According to r2SCAN+rVV10, a free-standing (001) film of 8 cation layers cut from antipolar orthorhombic (Pbca) ZrO2 (indexed on a 10.1 × 5.3 × 5.1 Å cell, bare) (remark: not checked against measurements; the k-mesh can miss a band edge) has an energy from the valence band maximum to the vacuum level (average of both surfaces) of 6.99 eV, an EA (average of both surfaces) of 3.11 eV and a theoretical band gap Eg (counting any surface states) of 3.9 eV. At the optB88-vdW//r2SCAN+rVV10 level, the reaction OH* + aniline → NHPh* + H2O on a-TiO2 slab with 4.1 surface OH per nm² (in-plane cell area 1.46 nm²) (remark: r2SCAN+rVV10 missed its lab check on barriers; one patch of a glass that a learned potential made) shows an activation barrier from the adsorbed state of 1.11 eV and a transition-state energy relative to the separated reactants of -0.25 eV. At the ωB97M-V//ωB97X-D3(BJ) level, gaseous HfH2Cl2 (name: dichlorodihydridohafnium) (remark: not checked against measurements) shows an ionisation energy (vertical) of 11.29 eV, an AIE (cation rearranges) of 9.21 eV, a vertical electron affinity EA_v of 0.68 eV, an adiabatic electron affinity Eea of 0.89 eV and a first VDE of the corresponding monoanion of 1.48 eV. At the PBEsol (partly with r2SCAN force constants) + T-matrix and Boltzmann transport level, La on In's site in bixbyite In2O3 (Ia-3) (C2-symmetric In site, neutral, 1e20 defects/cm³) (remark: the same calculation in r2SCAN missed its lab check) shows a mean phonon-defect scattering rate at 0.5 THz (mass perturbation only) of 0.00076 ns⁻¹, a mean phonon-defect scattering rate at 1 THz (mass perturbation only) of 0.013 ns⁻¹, a mean phonon-defect scattering rate at 1.5 THz (mass perturbation only) of 0.074 ns⁻¹, a mean phonon-defect scattering rate at 2 THz (mass perturbation only) of 0.30 ns⁻¹, a mean phonon-defect scattering rate at 3 THz (mass perturbation only) of 2.6 ns⁻¹ and a mean phonon-defect scattering rate at 4 THz (mass perturbation only) of 4.8 ns⁻¹. At the r2SCAN+rVV10 level, a free-standing (010) film of 6 cation layers cut from polar orthorhombic (Pca21) Hf0.5Zr0.5O2 (polar axis c, Hf and Zr in alternate planes, with 2 × (O replaced by NH) on each face per 27 Å² cell) (remark: not checked against measurements) shows an E_surf (mean of both faces, relative to the crystal and free NH3 and H2O at 0 K) of 3.3 J/m², a ΔE vs. bulk m-phase (P21/c) and free NH3 and H2O at 0 K of 950.4 meV per cation, a relative energy of the parent bulk polymorph, referenced to bulk monoclinic P21/c of 38.7 meV per cation and a substitution energy relative to the clean slab, per O replaced by NH, with NH3 as reactant and H2O as by-product (negative if exothermic) of 0.910 eV. At the PBEsol + Landauer transport level, interstitial H at the Σ3 (112)[1-10] symmetric tilt grain boundary in L12 Al3Sc (areal solute density 0.61 atoms/nm²) (remark: the same calculation in r2SCAN missed its lab check on pure metals' clean boundaries; may not be converged) shows an excess specific resistance relative to the clean boundary of 0.020 fΩ m², a resistance-area product of 1.75 fΩ m², a mean electron reflection probability of 49.7 % and a Landauer G/A of 0.2836 ×10¹⁵ S/m². According to r2SCAN+rVV10, the reaction O-H* + HfCpCl3 → O-Hf(C5H5)Cl2* + HCl (HfCpCl3 = trichloro(cyclopentadienyl)hafnium) on Cu2O(100) with 5.6 bridging OH/nm² (model of native copper oxide) (in-plane cell area 1.43 nm²) has a H–Cl separation at the saddle point for the bond that forms of 1.69 Å, a Hf–O separation at the saddle point for the bond that forms of 2.04 Å, an O–H separation at the saddle point for the bond that breaks of 1.11 Å, a Hf–Cl separation at the saddle point for the bond that breaks of 3.47 Å, a lower bound on the imaginary frequency along the reaction coordinate at the transition state of 42 1/cm and a ΔE_ZPE of the transition state with respect to the isolated reactants of -0.07 eV. At the ωB97M-V//ωB97X-D3(BJ) level, gaseous RhHCl (name: chlorohydridorhodium) (remark: not checked against measurements) shows an ionisation energy (vertical) of 9.41 eV, an AIE (cation rearranges) of 7.86 eV, a vertical electron affinity EA_v of 1.54 eV and an adiabatic electron affinity Eea of 2.21 eV. According to r2SCAN-D4/SMD//B3LYP-D4, H3O⁺-assisted hydrolytic Si–C bond rupture in aqueous medium (Si(OH)3-CH(SiH3)2 cluster for SiC or SiCO) (3 extra explicit H2O, [etchant] = 1 M, dissociative mechanism) (remark: this method missed its lab check; no saddle was found, so a constrained structure stands in for it; probably too high, as the hydronium must stay beside the bond) has a ΔG‡ for Si-O bond formation via TS3 measured from the separated reactants at 25 °C of 121.5 kJ mol⁻¹. According to ωB97M-V//r2SCAN+rVV10, the reaction [C5HF6O2]* + HfCl4 → Cl* + [C5HF6O2]HfCl3 at a full inhibitor layer of hexafluoroacetylacetone (enol) (bound by Hhfac + NH2* → C5HO2F6* + NH3; 1.7 per nm²), less one molecule per cell, on NH2/NH-terminated amorphous Si3N4 (4.3 NH2/nm², 4.3 NH/nm²) (in-plane cell area 1.16 nm²) (remark: not checked against measurements; from a constrained structure, not a true saddle; its edge-sharing tetrahedra may be unusually reactive; one patch of a glass that a learned potential made; other bonds change too; the slab has a lower form) has a transition-state energy relative to the separated reactants of 0.11 eV and an activation barrier from the adsorbed state of 2.20 eV. According to HSE06-D3(BJ)//r2SCAN+rVV10, the reaction Si-H* + HfCp(OMe)3 → Si-OMe* + HfH(C5H5)(OMe)2 (HfCp(OMe)3 = (cyclopentadienyl)trimethoxohafnium) on Si(100)-(2×1), with one H on each dimer atom (1.18 nm² cell) (remark: not checked against measurements) has a reaction energy from the separated reactants to the adsorbed products of -0.24 eV, a ΔE, separated reactants → separated products of 0.63 eV and a reaction energy for desorption of the gaseous product of 0.87 eV. According to DFT-HSE06, one added water molecule (whole or as two hydroxyls) in amorphous In-Zn oxide (In:Zn = 5:1) (at a site beside a void where it rests at charge 0 as two hydroxyls, with O bonded to In at 2.25 Å, In at 2.33 Å, In at 2.36 Å, and O bonded to In at 2.18 Å, In at 2.28 Å, In at 2.35 Å, Fermi level at the conduction band minimum, against water vapour) (remark: a learned potential made the glass; not checked against measurements, and a related check on crystals missed; without dispersion; one site in one model) has an E_f (q = 0) of -1.37 eV.